{"formula": "GaInO3", "sg": "R-3", "xc": "SevenNet-0+D3(BJ) (machine-learned potential)", "formation energy from the elements [eV/atom]": -1.79}